Computed values

HSE06 on r2SCAN geometries predicts that an O atom (bonded to 2 Ga and 1 Zn at 1.83 to 2.03 Å) in amorphous multicomponent oxide with In, Ga and Zn cations in a mole ratio of 2:3:1 (no defects, quench #3) (remark: such values missed their lab check; a learned potential made the glass) has a NQCC C_Q for ¹⁷O of 6.01 MHz. ωB97M-V//ωB97X-D3(BJ) predicts that the gas-phase reaction Al(N(CH3)2)3 + H → Al(CH3NCH2)(N(CH3)2)2 + H2 has a H(products) − H(reactants) at 298 K of -54.3 kJ mol⁻¹, a reaction Gibbs free energy (T = 100 °C, p = 1 bar) of -68.8 kJ mol⁻¹, a reaction Gibbs free energy (T = 200 °C, p = 1 bar) of -73.1 kJ mol⁻¹, a reaction Gibbs free energy (T = 300 °C, p = 1 bar) of -77.5 kJ mol⁻¹ and a reaction Gibbs free energy (T = 400 °C, p = 1 bar) of -82.1 kJ mol⁻¹. DFT (r2SCAN) gives an O atom (bonded to 3 In and 1 Zn; 2.79 Å from the defect) at interstitial H (charge -1; as a hydroxyl; nearest metals Zn at 2.5 Å, In at 2.7 Å, In at 2.9 Å, In at 2.9 Å and In at 3.1 Å) in a-In-Zn-O (cation ratio In:Zn = 5:1) (remark: such values missed their lab check; a learned potential made the glass; it may ionize in a larger cell; metals trap two of the electrons, and in HSE06 such forms are almost never as stable as charge +1; includes a lasting rearrangement of the glass) a NQCC C_Q for ¹⁷O of 3.12 MHz and a quadrupolar asymmetry parameter η_Q of 0.60. ωB97M-V/C-PCM//B3LYP-D4 predicts that the reaction of the F⁻ anion with the silicon nitride model compound SiF3-N(SiH3)2 to break the Si–N bond under aqueous conditions (extra explicit waters: 4, etchant: 1 M, mechanism: associative) (remark: this method missed its lab check) has a Gibbs free energy of the reactant complex relative to the separated reactants at 25 °C of 32.4 kJ mol⁻¹, a free-energy difference at 25 °C (first intermediate, an adduct, minus separated reactants) of -34.3 kJ mol⁻¹, a ΔG‡(TS2) with respect to the separated reactants for Si–O bond formation at 25 °C of -12.2 kJ mol⁻¹, a ΔG(separated reactants → adduct Int2) at 25 °C of -25.9 kJ mol⁻¹, a Gibbs free energy of TS3 (3 H transfers) relative to the separated reactants at 25 °C of 24.3 kJ mol⁻¹ and a free energy of adduct intermediate IM3 with respect to the isolated reactants at 25 °C of -39.2 kJ mol⁻¹. ωB97M-V//ωB97X-D3(BJ) gives the gas-phase silylation Hf(N(CH3)2)3Cp + SiH4 → Hf(N(CH3)2)3(SiH3) + CpH (remark: not checked against measurements) an enthalpy barrier at 298 K with respect to the free reactants on the singlet potential energy surface of 247.4 kJ mol⁻¹. DFT (r2SCAN) predicts that a Zn atom (bonded to 4 O; 2.31 Å from the defect) at interstitial H (charge +1; as a hydroxyl; nearest metals Zn at 2.3 Å, Zn at 2.5 Å, Zn at 2.8 Å, Ga at 3.1 Å and Zn at 3.1 Å) in amorphous multicomponent oxide with In, Ga and Zn cations in a mole ratio of 3:1:2 (remark: such values missed their lab check; a learned potential made the glass) has a C_Q(⁶⁷Zn) of 43.3 MHz and a quadrupolar asymmetry parameter η_Q of 0.70. r2SCAN molecular dynamics gives the recoil ejection of TiCl from the surface of clean TiN(100) surface after addition of 8.4 Cl/nm² (single 10.87 eV recoil event, entire TiCl fragment knocked perpendicularly away from the surface, initially held by 5 Ti–N bonds with its Ti atom 2.21 Å lower than the highest atom, lateral cell area 0.71 nm², 0 K) a vertical displacement of TiCl at 89.16 fs of 3.57 Å, a vertical displacement of TiCl at 105.13 fs of 4.08 Å, a vertical displacement of TiCl at 121.13 fs of 4.53 Å, a vertical displacement of TiCl at 140.78 fs of 5.00 Å, a vertical displacement of TiCl at 166.04 fs of 5.51 Å and a vertical displacement of TiCl at 194.11 fs of 6.01 Å. r2SCAN+rVV10//rev-vdW-DF2 predicts that the reaction MoCpN(CO)* → MoCpN* + CO* on Mo(110) precovered with 10.7 O per nm² (supercell area of 1.12 nm²) (remark: the same calculation in rev-vdW-DF2 missed its lab check on clean surfaces' barriers; the layer has a lower arrangement that the search missed; the barrier may be far too high, as the path may not begin at the reactant's lowest pose; the layer rearranges into a higher form than its reference, and a lower one may exist; the clean surface was searched harder than the layer; it binds differently on the clean surface) has a TS energy shift, covered minus clean surface, gas-referenced of 2.15 eV. r2SCAN molecular dynamics gives the recoil ejection of N from the surface of (110) surface of copper, initially bare, with 11.2 nitrogen atoms added per square nanometer (individual trajectory of nitrogen recoiling perpendicularly outward from the very top of the slab, initial kinetic energy 6.331 eV, 4 N–Cu bonds to the surface, 0 K, 0.72 nm² cell) an atomic-sphere magnetic moment of the N at t = 5.9 fs of 0.00 μ_B, an atomic-sphere magnetic moment of the N at t = 12.77 fs of 0.56 μ_B, an atomic-sphere magnetic moment of the N at t = 20.36 fs of 1.05 μ_B, an atomic-sphere magnetic moment of the N at t = 33.13 fs of 1.69 μ_B, an atomic-sphere magnetic moment of the N at t = 48.68 fs of 1.83 μ_B and an atomic-sphere magnetic moment of the N at t = 65.52 fs of 1.89 μ_B. RPBE gives Al3Sc (space group Pm-3m) (L12 structure, in uniaxial strain normal to (100), lateral lattice held) (remark: not checked against measurements; in r2SCAN an instability sets in before the peak) an ideal strength under uniaxial strain (first maximum of the true stress) of 16.3 GPa and an engineering strain corresponding to the ideal tensile strength of 30 %. rev-vdW-DF2 gives the band of the Si-O stretch of OH bonded to Si (the higher in wavenumber of 2 such; one mode per cell) at the reacting site before the step O-H* + O-HfBr3* → (O)2HfBr2* + HBr (earlier: HfBr4 binds at O-H and loses Br as HBr) on amorphous SiO2 with a surface OH density of 4.1 nm⁻² (1.5 nm² surface cell) (remark: one small patch, and a learned potential made the glass) an average length of the bonds undergoing the stretching vibration of 1.602 Å. PBEsol on HSE06 geometries gives chlorine replacing oxygen complexed with a vacant oxygen site (Cl_O–Va_O) in baddeleyite (ZrO2) (charge +2, spin 1/2, on the O site with 3 Zr at a mean 2.09 Å and the O site with 3 Zr at a mean 2.09 Å, about C1 symmetry, nucleus: Zr with 6 O at 2.05 to 2.27 Å, with the most spin) (remark: not checked against measurements) a quadrupolar coupling constant of ⁹¹Zr of -41.6 MHz.